Computed values

[SCAN+rVV10] Os2Ca2Ge2C in C2/m, No. 12: density of states within about 0.4 eV of the Fermi level = 0.331 states/eV per atom
[LDA] Th2NAsO in P3m1: volume = 19.1 Å³ per atom
[LAK] Sn3S4Se2 in P3m1, No. 156: calculated smallest direct gap = 1.882 eV
[HISS] InCuAgSc in F-43m, No. 216 (remark: without LO-TO splitting): top optical phonon = 220 cm⁻¹
[EAM (force field)] NiPtCo2 in I4/mmm, No. 139: lowest optical phonon at the zone centre (negative if imaginary) = 147.7 cm⁻¹
[LAK] WIn2O6 in P-31m, No. 162 (remark: doubtful): mean electron mass = 0.90 electron masses
[HSE06+D3(BJ)] silver tetrachloroaurate in C2/c, No. 15, +1% biaxial strain in the (001) plane (remark: without LO-TO splitting): top optical phonon = 365 cm⁻¹
[SevenNet-0 (machine-learned potential)] Mg2Pt3As in R-3m: volume = 17.5 Å³ per atom
[WC] GaAuBa4 in P4/mmm, No. 123: volume = 38.7 Å³ per atom
[rigid-ion Morse (force field)] ScMg3AlO6 in R3m (remark: without LO-TO splitting): top optical phonon = 789 cm⁻¹
[DSH] potassium hexafluorotantalate in Fm-3m, No. 225: calculated band gap = 13.98 eV
[r²SCAN] AgPd2Sb in Fm-3m, No. 225: energy of formation = -0.29 eV per atom
[r²SCAN] Ca5Se4Te in I4/m, No. 87, -1% biaxial strain in the (001) plane: volume = 27.0 Å³ per atom
[r²SCAN] B5N4P in I-4, No. 82, +1.6% uniaxial strain along [001] (remark: without LO-TO splitting): top optical phonon = 1065 cm⁻¹
[HSE12s] ScLaP2 in P4/mmm, No. 123: bulk modulus = 85 GPa
[PBEsol] HgMg4SeTe4 in I-4, No. 82: volume = 32.0 Å³ per atom